Simulation summary

LiNiSO4F in P-1, neutral oxygen vacancy (site 2 of 4), 32 atoms per supercell, pure elements as reference by DFT (PBEsol) => E_f 2.79 eV
Cd6S5Te in C2 by Stillinger-Weber (force field) => V/N 26.2 A^3/atom